Relaxed structures from a DFT study of an O vacancy near the interface of amorphous Al2O3 on ZnO(11-20)

They can include metastable forms and reference structures, such as a clean host or a free molecule. Learned potentials proposed many of the starting structures, and made any amorphous part.

A periodic cell (Al50O138Zn64, charge +2), relaxed in HSE06:
252
Lattice="11.2082 0 0 0 10.4233 0 0 0 24.4161" pbc="T T T"
Zn 7.526 2.693 0.184
O 3.946 7.159 0.499
O 9.673 1.74 0.564
Zn 3.821 5.156 0.566
O 7.554 10.034 0.574
Zn 9.547 10.207 0.551
O 1.86 4.619 0.731
O 7.571 4.568 0.72
Zn 1.989 7.915 0.73
O 3.774 2.083 0.822
Zn 1.851 2.609 0.751
O 9.468 7.272 0.818
Zn 7.632 7.913 0.775
O 2.005 9.805 0.831
Zn 3.748 0.07 0.882
Zn 9.321 5.237 0.878
O 6.695 2.089 2.224
Zn 10.334 2.533 2.226
Zn 6.616 5.212 2.183
Zn 4.817 7.821 2.222
Zn 6.71 0.142 2.253
O 4.717 4.664 2.278
O 4.861 9.806 2.33
O 10.367 9.785 2.333
Zn 1.019 10.412 2.335
O 1.025 1.979 2.371
Zn 4.856 2.687 2.362
O 10.385 4.533 2.37
Zn 1.012 5.24 2.411
O 1.117 7.19 2.424
O 6.677 7.202 2.355
Zn 10.477 7.831 2.385
Zn 7.61 2.632 3.837
Zn 3.879 0.012 3.92
Zn 9.481 0.022 3.934
O 3.89 2 3.948
O 9.469 2.001 3.936
O 7.584 4.615 3.938
Zn 3.797 5.249 3.891
O 3.91 7.221 3.911
Zn 7.64 7.87 3.914
O 7.606 9.834 3.889
Zn 2.002 2.573 3.957
O 1.983 4.56 3.979
Zn 9.46 5.211 3.963
O 9.481 7.184 3.994
Zn 2.031 7.862 4
O 2.011 9.828 3.992
Zn 6.443 5.409 5.182
O 6.698 2.003 5.529
Zn 10.427 2.584 5.537
Zn 6.667 10.394 5.492
Zn 1.09 0.01 5.599
O 1.086 1.991 5.612
Zn 4.811 2.606 5.558
O 4.775 4.606 5.558
O 10.4 4.58 5.602
Zn 1.112 5.201 5.588
O 1.088 7.177 5.626
O 6.692 7.247 5.602
Zn 10.443 7.84 5.56
Zn 4.776 7.867 5.554
O 4.808 9.824 5.56
O 10.418 9.806 5.574
Zn 3.875 0.008 7.182
O 3.911 1.99 7.187
O 9.544 1.956 7.207
Zn 7.652 2.07 7.16
Zn 2.027 2.588 7.235
O 2.003 4.576 7.232
Zn 3.858 5.22 7.201
O 3.901 7.189 7.186
O 9.502 7.195 7.227
Zn 7.638 7.858 7.222
O 2.016 9.783 7.214
O 7.637 9.858 7.167
Zn 9.572 10.352 7.246
Zn 9.922 5.336 7.267
Zn 2.016 7.807 7.251
O 6.738 1.938 8.818
Zn 4.859 2.562 8.804
O 4.817 4.56 8.807
Zn 4.805 7.829 8.813
O 4.832 9.784 8.773
O 1.152 1.957 8.883
Zn 10.482 2.52 8.861
O 10.453 4.515 8.875
Zn 1.152 5.143 8.925
O 1.119 7.126 8.881
O 6.726 7.202 8.861
Zn 10.477 7.803 8.885
O 10.452 9.76 8.88
Zn 6.699 10.336 8.879
Zn 1.116 10.398 8.862
Zn 6.502 5.337 9.14
O 7.669 4.495 10.329
O 3.994 1.953 10.424
Zn 7.73 2.499 10.436
O 3.962 7.105 10.423
O 9.547 7.078 10.434
O 2.046 9.708 10.417
O 7.689 9.713 10.407
Zn 3.885 10.392 10.411
O 9.587 1.848 10.465
Zn 2.112 2.522 10.542
O 2.035 4.517 10.521
Zn 3.873 5.131 10.513
Zn 2.085 7.75 10.5
Zn 7.709 7.768 10.55
Zn 9.545 5.097 10.566
Zn 9.57 10.277 10.614
O 4.919 9.712 11.918
O 6.8 1.829 12.069
Zn 10.651 2.353 12.068
Zn 4.894 2.489 12.124
O 10.537 4.331 12.091
O 4.909 4.517 12.107
Zn 6.807 5.075 12.108
Zn 10.466 7.598 12.125
Zn 4.869 7.732 12.091
O 1.316 1.761 12.173
O 1.224 7.137 12.245
O 6.735 7.056 12.242
O 10.536 9.575 12.216
Zn 1.206 10.222 12.194
Zn 6.792 10.22 12.166
Zn 1.157 5.075 12.283
O 8.046 4.092 13.119
O 9.213 6.463 13.18
O 8.108 9.215 13.165
O 2.683 9.375 13.214
O 9.318 1.507 13.424
O 3.743 1.577 13.389
O 2.482 4.134 13.388
O 3.751 6.76 13.402
Al 7.782 2.424 13.463
Al 4.158 10.298 13.524
Al 3.993 5.011 13.639
Al 7.875 7.534 13.604
Al 2.291 7.734 13.6
Al 9.681 4.798 13.672
Al 2.2 2.364 13.823
Al 9.597 9.906 13.93
O 0.568 2.857 14.366
O 0.215 5.533 14.359
O 5.598 9.972 14.4
O 11.106 0.233 14.611
O 6.797 1.986 14.835
O 9.927 8.286 14.836
Al 10.4 1.918 14.861
O 4.931 4.191 14.861
O 9.518 3.678 15.089
O 1.367 8.107 15.1
Al 11.159 7.052 15.188
Al 1.28 4.323 15.312
O 7.515 7.287 15.333
Al 6.803 0.257 15.394
O 8.562 10.367 15.507
O 2.436 0.376 15.678
O 2.757 5.525 15.68
Al 1.002 9.849 15.72
O 2.525 2.966 15.757
Al 6.163 3.2 15.971
Al 3.788 4.129 16.265
O 6.873 4.833 16.26
O 4.976 7.692 16.319
Al 8.963 7.749 16.291
Al 6.297 6.497 16.439
O 10.141 1.793 16.613
O 10.3 6.62 16.652
Al 9.977 3.548 16.796
Al 3.173 1.484 16.855
O 4.651 2.665 16.936
O 0.368 4.343 16.88
Al 3.449 6.725 16.973
O 6.334 0.057 17.064
Al 9.455 0.155 17.088
O 11.103 9.716 17.203
O 7.28 2.727 17.363
O 4.557 5.357 17.458
Al 5.027 9.1 17.619
O 1.735 6.794 17.709
O 8.715 8.779 17.673
O 3.927 0.037 17.823
Al 7.435 4.555 17.918
Al 0.192 5.888 17.991
O 7.22 6.573 17.99
O 9.201 4.416 18.147
Al 7.031 1.238 18.228
O 2.157 1.587 18.42
O 3.875 7.874 18.396
O 8.68 0.713 18.617
O 2.781 4.142 18.851
Al 7.591 8.077 18.866
Al 11.111 9.024 18.857
Al 4.506 4.476 19.025
Al 1.331 3.034 19.098
O 10.702 7.301 19.118
Al 2.356 7.643 19.13
O 6.143 9.085 19.131
Al 2.836 0.126 19.176
O 6.262 4.162 19.226
O 1.638 9.236 19.292
O 10.872 2.378 19.357
O 0.399 4.738 19.411
Al 9.976 3.935 19.737
O 6.293 1.458 19.91
Al 9.69 1.252 20.072
O 10.394 9.94 20.189
O 8.651 2.766 20.303
Al 5.728 10.241 20.428
Al 6.975 3.116 20.495
O 2.18 6.636 20.473
O 8.156 7.715 20.489
Al 2.32 4.8 20.648
Al 9.805 6.95 20.622
O 3.923 10.294 20.634
O 4.186 4.721 20.765
O 1.778 3.031 20.864
O 9.472 5.225 20.882
O 6.875 4.355 21.791
O 11.029 7.607 21.76
O 6.638 9.631 21.819
Al 10.882 9.926 21.946
O 1.387 0.149 22.019
O 10.146 1.169 21.962
Al 5.284 5.063 22.076
O 5.458 6.821 22.131
Al 1.605 7.085 22.12
Al 7.099 7.763 22.09
Al 1.651 1.952 22.185
O 1.843 5.269 22.349
Al 3.142 10.098 22.305
Al 8.638 4.93 22.457
O 2.933 8.261 22.522
O 3.302 1.557 22.708
O 8.464 6.765 22.779
O 8.795 3.305 23.095
Al 10.128 2.268 23.347
Al 4.576 7.907 23.377
O 10.172 9.208 23.425
O 0.683 2.748 23.483
O 4.638 4.154 23.486
Al 10.226 7.347 23.52
O 6.122 1.553 23.632
Al 4.553 2.379 23.645
O 10.312 5.312 23.571
O 4.516 9.795 23.552
Al 6.358 10.14 23.577
Al 0.85 5.084 23.743
O 6.383 8.232 23.786
O 0.877 6.978 23.898

A periodic cell (Al50O138Zn64, charge +1, net moment 1 μB), relaxed in HSE06:
252
Lattice="11.2082 0 0 0 10.4233 0 0 0 24.4161" pbc="T T T"
Zn 7.527 2.698 0.232
O 3.945 7.165 0.502
O 9.668 1.744 0.574
Zn 3.833 5.16 0.592
O 7.552 10.04 0.582
Zn 9.546 10.208 0.567
O 1.862 4.63 0.74
O 3.775 2.088 0.829
Zn 1.852 2.621 0.767
O 7.567 4.571 0.773
O 9.468 7.282 0.819
Zn 1.99 7.92 0.752
Zn 7.626 7.918 0.791
O 2.001 9.815 0.827
Zn 3.746 0.075 0.899
Zn 9.318 5.245 0.894
O 6.7 2.08 2.228
Zn 10.339 2.534 2.242
Zn 4.82 7.817 2.24
Zn 6.715 0.129 2.281
O 4.718 4.66 2.291
Zn 6.625 5.212 2.266
O 4.861 9.805 2.332
O 10.372 9.784 2.337
Zn 1.025 10.414 2.349
O 1.032 1.983 2.382
Zn 4.862 2.687 2.379
O 10.396 4.535 2.374
Zn 1.028 5.237 2.445
O 1.118 7.19 2.427
O 6.679 7.209 2.356
Zn 10.473 7.827 2.402
Zn 9.477 0.001 3.95
O 9.472 1.983 3.934
Zn 7.614 2.632 3.851
Zn 3.844 5.244 3.94
O 3.909 7.22 3.911
Zn 7.624 7.836 3.95
O 7.604 9.816 3.905
Zn 3.891 10.421 3.944
O 3.895 1.987 3.954
Zn 2.012 2.581 3.975
O 2.002 4.567 4.006
O 7.582 4.609 3.979
Zn 9.459 5.197 3.981
O 9.484 7.175 3.995
Zn 2.035 7.851 4.014
O 2.017 9.821 3.993
O 6.711 2.001 5.54
Zn 10.428 2.577 5.541
Zn 6.614 5.265 5.486
Zn 6.697 10.411 5.534
O 1.087 1.974 5.612
Zn 4.821 2.597 5.568
O 4.809 4.588 5.57
O 10.395 4.565 5.612
Zn 1.084 5.193 5.622
O 1.093 7.172 5.627
O 6.701 7.197 5.606
Zn 4.815 7.829 5.554
Zn 10.437 7.811 5.587
O 4.834 9.8 5.562
O 10.417 9.789 5.584
Zn 1.085 10.415 5.605
O 3.914 1.96 7.187
O 9.526 1.958 7.202
Zn 7.654 2.396 7.163
Zn 2.036 2.572 7.232
O 2.022 4.556 7.232
Zn 3.878 5.198 7.204
O 3.909 7.172 7.183
O 9.504 7.15 7.223
Zn 2.031 7.791 7.248
Zn 7.645 7.817 7.221
O 2.027 9.769 7.211
O 7.644 9.796 7.163
Zn 3.894 10.399 7.183
Zn 9.533 10.371 7.24
Zn 9.619 5.213 7.255
O 6.751 1.931 8.799
Zn 10.482 2.517 8.845
Zn 4.872 2.56 8.793
O 4.863 4.549 8.794
O 10.444 4.505 8.846
Zn 6.694 5.19 8.804
O 6.736 7.139 8.848
Zn 4.848 7.782 8.807
Zn 10.473 7.769 8.847
O 4.855 9.753 8.774
Zn 6.724 10.346 8.83
Zn 1.11 10.38 8.849
O 1.15 1.942 8.877
Zn 1.124 5.137 8.892
O 1.126 7.121 8.878
O 10.45 9.74 8.859
O 7.67 4.488 10.296
O 3.995 1.937 10.411
Zn 7.735 2.502 10.413
O 3.962 7.109 10.424
O 9.556 7.07 10.427
O 2.049 9.706 10.412
O 7.691 9.684 10.38
Zn 3.898 10.373 10.389
O 9.59 1.831 10.456
Zn 2.119 2.53 10.516
O 2.054 4.525 10.493
Zn 3.919 5.132 10.455
Zn 9.545 5.083 10.528
Zn 2.09 7.743 10.484
Zn 7.696 7.722 10.497
Zn 9.57 10.255 10.582
O 4.924 9.717 11.926
Zn 10.644 2.355 12.046
Zn 6.809 5.073 12.022
O 6.801 1.825 12.054
Zn 4.892 2.483 12.1
O 10.54 4.336 12.077
O 4.908 4.509 12.09
Zn 10.467 7.601 12.103
Zn 4.873 7.729 12.078
Zn 6.807 10.215 12.11
O 1.315 1.771 12.16
Zn 1.168 5.079 12.243
O 1.225 7.141 12.241
O 6.736 7.054 12.234
O 10.53 9.582 12.212
Zn 1.206 10.226 12.172
O 8.036 4.104 13.096
O 9.219 6.481 13.188
O 8.089 9.23 13.175
O 2.676 9.385 13.216
O 9.311 1.515 13.421
O 3.737 1.586 13.386
Al 7.774 2.435 13.445
O 2.477 4.15 13.387
O 3.754 6.764 13.404
Al 4.156 10.305 13.517
Al 9.675 4.805 13.649
Al 4.004 5.011 13.607
Al 7.866 7.539 13.589
Al 2.292 7.738 13.593
Al 2.191 2.379 13.794
Al 9.591 9.919 13.917
O 0.566 2.864 14.359
O 0.21 5.536 14.351
O 5.562 9.975 14.439
O 11.097 0.245 14.613
O 6.794 1.994 14.826
O 9.931 8.309 14.834
Al 10.395 1.93 14.852
O 4.921 4.2 14.854
O 9.51 3.69 15.074
O 1.36 8.109 15.094
Al 11.149 7.056 15.169
Al 1.277 4.334 15.301
O 7.517 7.301 15.329
Al 6.794 0.263 15.39
O 8.554 10.374 15.511
O 2.422 0.37 15.705
O 2.743 5.535 15.693
Al 0.99 9.849 15.715
O 2.515 2.974 15.759
Al 6.152 3.207 15.96
Al 3.78 4.139 16.254
O 6.861 4.842 16.256
O 4.974 7.695 16.327
Al 8.966 7.778 16.28
Al 6.303 6.511 16.431
O 10.131 1.811 16.608
O 10.296 6.639 16.645
Al 9.968 3.567 16.78
Al 3.163 1.495 16.857
O 4.643 2.674 16.93
O 0.357 4.359 16.868
Al 3.442 6.729 16.976
O 6.333 0.064 17.067
Al 9.45 0.174 17.084
O 11.091 9.727 17.206
O 7.267 2.735 17.358
O 4.54 5.358 17.464
Al 5.022 9.112 17.618
O 1.728 6.804 17.716
O 8.705 8.784 17.677
O 3.93 0.053 17.835
Al 7.421 4.561 17.914
Al 0.184 5.899 17.982
O 7.205 6.573 17.996
O 9.188 4.42 18.14
Al 7.026 1.247 18.227
O 2.154 1.6 18.432
O 3.866 7.887 18.397
O 8.677 0.726 18.617
O 2.772 4.152 18.876
Al 7.583 8.078 18.866
Al 11.102 9.034 18.859
Al 4.498 4.482 19.03
Al 1.323 3.046 19.112
O 10.694 7.31 19.119
Al 2.348 7.651 19.134
O 6.137 9.089 19.133
Al 2.832 0.135 19.181
O 6.254 4.164 19.227
O 1.63 9.245 19.296
O 10.867 2.384 19.365
O 0.383 4.745 19.399
Al 9.967 3.943 19.73
O 6.29 1.464 19.912
Al 9.684 1.261 20.077
O 10.388 9.95 20.195
O 8.644 2.774 20.304
Al 5.723 10.246 20.431
Al 6.969 3.123 20.499
O 2.176 6.642 20.479
O 8.151 7.721 20.49
Al 9.801 6.956 20.626
O 3.919 10.302 20.64
Al 2.325 4.808 20.664
O 4.189 4.728 20.774
O 1.764 3.045 20.88
O 9.469 5.23 20.883
O 6.875 4.363 21.793
O 11.026 7.612 21.763
O 6.635 9.64 21.822
O 1.384 0.159 22.023
O 10.137 1.18 21.968
Al 10.877 9.941 21.952
Al 5.285 5.069 22.088
O 5.456 6.828 22.136
Al 1.603 7.096 22.127
Al 7.097 7.771 22.096
Al 1.649 1.961 22.199
Al 3.141 10.107 22.314
O 1.841 5.281 22.361
Al 8.643 4.936 22.463
O 2.935 8.271 22.52
O 3.303 1.567 22.71
O 8.464 6.77 22.777
O 8.79 3.317 23.114
Al 10.121 2.275 23.36
Al 4.576 7.915 23.386
O 10.166 9.218 23.426
O 0.678 2.744 23.497
O 4.636 4.16 23.492
Al 10.224 7.356 23.528
O 6.124 1.561 23.636
O 10.314 5.324 23.578
O 4.515 9.803 23.557
Al 6.358 10.149 23.586
Al 4.555 2.385 23.656
Al 0.853 5.109 23.761
O 6.385 8.24 23.788
O 0.877 6.997 23.902

A periodic cell (Al50O138Zn64), relaxed in HSE06:
252
Lattice="11.2082 0 0 0 10.4233 0 0 0 24.4161" pbc="T T T"
Zn 7.527 2.709 0.275
O 3.946 7.172 0.506
O 9.673 1.748 0.584
Zn 3.846 5.166 0.62
O 7.553 10.047 0.591
Zn 9.548 10.213 0.584
O 3.78 2.093 0.838
Zn 1.857 2.636 0.787
O 1.866 4.642 0.751
O 7.564 4.586 0.802
O 9.47 7.295 0.821
Zn 1.992 7.925 0.773
Zn 7.623 7.925 0.812
O 2 9.823 0.823
Zn 3.745 0.08 0.921
Zn 9.317 5.258 0.919
O 6.712 2.079 2.235
Zn 6.724 0.125 2.309
Zn 10.345 2.535 2.262
O 4.724 4.657 2.305
Zn 6.64 5.207 2.336
Zn 4.825 7.815 2.262
O 4.865 9.806 2.338
O 10.379 9.785 2.341
O 1.042 1.987 2.393
Zn 4.871 2.686 2.401
O 10.406 4.539 2.381
O 1.122 7.192 2.432
O 6.683 7.212 2.364
Zn 10.473 7.827 2.422
Zn 1.032 10.416 2.363
Zn 1.041 5.237 2.478
O 9.475 1.969 3.934
Zn 7.615 2.634 3.883
O 3.912 7.215 3.917
O 7.605 9.797 3.919
O 3.904 1.978 3.966
Zn 2.022 2.585 3.997
O 2.021 4.57 4.029
O 7.578 4.608 4.021
Zn 3.887 5.234 3.988
Zn 9.456 5.184 4.006
O 9.488 7.167 3.996
Zn 2.043 7.84 4.031
Zn 7.613 7.803 3.99
O 2.025 9.816 3.995
Zn 3.905 10.409 3.97
Zn 9.476 10.409 3.967
Zn 6.72 0.015 5.565
O 1.081 1.961 5.613
O 6.734 2.002 5.568
Zn 4.85 2.597 5.58
Zn 10.417 2.575 5.556
O 4.864 4.581 5.583
O 10.388 4.557 5.63
Zn 1.058 5.183 5.649
O 6.713 7.128 5.615
O 1.094 7.165 5.629
Zn 4.857 7.789 5.56
Zn 10.425 7.78 5.614
O 4.858 9.773 5.566
O 10.417 9.769 5.593
Zn 1.079 10.401 5.61
Zn 6.774 5.135 5.737
O 3.916 1.939 7.184
O 9.484 1.964 7.195
Zn 2.045 2.562 7.226
Zn 7.656 2.74 7.16
O 2.043 4.543 7.231
Zn 9.347 5.101 7.231
Zn 3.907 5.178 7.2
O 9.496 7.09 7.216
O 3.914 7.158 7.183
Zn 2.045 7.777 7.243
Zn 7.649 7.785 7.218
O 7.65 9.748 7.158
O 2.039 9.758 7.208
Zn 3.912 10.377 7.181
Zn 9.502 10.399 7.232
Zn 6.825 5.081 8.579
O 6.77 1.937 8.755
Zn 10.466 2.523 8.81
Zn 4.896 2.561 8.775
O 4.907 4.544 8.785
O 10.423 4.505 8.802
O 6.743 7.073 8.834
Zn 4.886 7.748 8.795
Zn 10.461 7.734 8.805
O 4.875 9.731 8.772
O 10.447 9.719 8.837
Zn 1.1 10.368 8.831
Zn 6.742 10.374 8.787
O 1.137 1.931 8.865
Zn 1.091 5.13 8.857
O 1.126 7.116 8.871
O 7.661 4.491 10.264
O 9.586 1.822 10.44
O 3.993 1.929 10.391
Zn 7.73 2.509 10.37
Zn 3.944 5.13 10.404
O 3.964 7.112 10.42
O 9.56 7.066 10.421
Zn 7.687 7.692 10.445
O 2.05 9.707 10.403
O 7.69 9.665 10.354
Zn 3.908 10.362 10.366
Zn 2.12 2.535 10.48
O 2.059 4.531 10.469
Zn 9.538 5.073 10.479
Zn 2.094 7.739 10.46
Zn 9.568 10.245 10.546
O 4.926 9.724 11.928
O 6.799 1.827 12.033
Zn 10.633 2.363 12.013
Zn 6.808 5.074 11.955
O 1.309 1.785 12.14
Zn 4.889 2.482 12.069
O 10.535 4.346 12.06
O 4.903 4.507 12.075
Zn 10.466 7.607 12.078
Zn 4.876 7.73 12.061
Zn 1.203 10.232 12.146
Zn 6.817 10.215 12.058
Zn 1.17 5.085 12.205
O 1.224 7.148 12.233
O 6.735 7.056 12.229
O 10.522 9.591 12.206
O 8.023 4.118 13.084
O 9.226 6.501 13.2
O 8.071 9.249 13.183
O 2.667 9.4 13.216
O 9.304 1.526 13.414
O 3.728 1.597 13.375
Al 7.763 2.445 13.421
O 2.47 4.167 13.384
O 3.754 6.772 13.402
Al 4.153 10.314 13.506
Al 9.666 4.815 13.626
Al 4.01 5.016 13.581
Al 7.857 7.548 13.574
Al 2.289 7.747 13.582
Al 2.179 2.395 13.751
Al 9.586 9.936 13.901
O 0.208 5.541 14.34
O 0.567 2.871 14.352
O 5.527 9.985 14.47
O 11.088 0.26 14.611
Al 10.389 1.946 14.839
O 6.791 2.004 14.813
O 4.913 4.212 14.847
O 9.933 8.336 14.831
O 9.508 3.705 15.061
Al 11.135 7.063 15.144
O 1.352 8.114 15.084
Al 1.277 4.346 15.288
O 7.518 7.318 15.325
Al 6.785 0.272 15.383
O 8.546 10.384 15.515
O 2.408 0.367 15.732
O 2.735 5.548 15.701
Al 0.977 9.851 15.708
O 2.507 2.986 15.769
Al 6.145 3.216 15.946
Al 3.774 4.151 16.246
O 6.852 4.853 16.252
O 4.974 7.701 16.334
Al 8.968 7.81 16.268
Al 6.309 6.527 16.424
O 10.125 1.831 16.599
O 10.292 6.66 16.635
Al 9.963 3.588 16.764
Al 3.152 1.509 16.856
O 4.64 2.685 16.924
O 0.349 4.379 16.856
Al 3.436 6.737 16.978
O 6.333 0.074 17.068
Al 9.447 0.196 17.078
O 11.079 9.74 17.208
O 7.258 2.745 17.351
O 4.528 5.362 17.471
Al 5.018 9.126 17.616
O 1.722 6.816 17.722
O 8.695 8.791 17.68
O 3.933 0.071 17.846
Al 7.41 4.567 17.91
Al 0.177 5.913 17.971
O 7.192 6.575 18.001
O 9.177 4.426 18.134
Al 7.022 1.258 18.225
O 2.152 1.615 18.444
O 3.858 7.902 18.397
O 8.675 0.741 18.616
O 2.767 4.165 18.897
Al 7.577 8.081 18.866
Al 11.092 9.045 18.86
Al 4.493 4.492 19.035
Al 1.318 3.06 19.123
O 10.686 7.321 19.121
Al 2.342 7.661 19.139
O 6.132 9.096 19.136
Al 2.829 0.146 19.186
O 6.249 4.168 19.229
O 1.623 9.257 19.298
O 10.863 2.393 19.371
O 0.37 4.755 19.386
Al 9.96 3.953 19.724
O 6.288 1.471 19.913
Al 9.68 1.272 20.082
O 10.383 9.961 20.2
O 8.639 2.784 20.304
Al 5.721 10.253 20.434
Al 6.965 3.133 20.505
O 2.176 6.651 20.485
O 8.147 7.728 20.491
Al 9.797 6.963 20.633
O 3.916 10.312 20.646
Al 2.334 4.817 20.681
O 4.194 4.737 20.784
O 1.755 3.06 20.893
O 9.469 5.235 20.886
O 6.876 4.373 21.796
O 11.026 7.617 21.766
O 6.634 9.65 21.826
O 1.383 0.172 22.028
O 10.134 1.195 21.972
Al 10.874 9.957 21.959
Al 5.288 5.077 22.102
O 5.457 6.836 22.143
Al 1.602 7.108 22.137
Al 7.097 7.781 22.104
Al 1.649 1.974 22.212
Al 3.142 10.118 22.326
O 1.842 5.292 22.372
Al 8.653 4.944 22.476
O 2.937 8.282 22.522
O 3.306 1.579 22.715
O 8.468 6.779 22.774
O 8.786 3.325 23.127
Al 10.118 2.284 23.374
Al 4.577 7.926 23.397
O 10.164 9.23 23.426
O 0.677 2.752 23.507
O 4.637 4.167 23.501
Al 10.224 7.368 23.537
O 6.127 1.57 23.641
O 10.314 5.333 23.587
O 4.517 9.812 23.564
Al 6.361 10.159 23.599
Al 4.559 2.392 23.669
Al 0.855 5.124 23.778
O 6.39 8.249 23.792
O 0.878 7.012 23.907
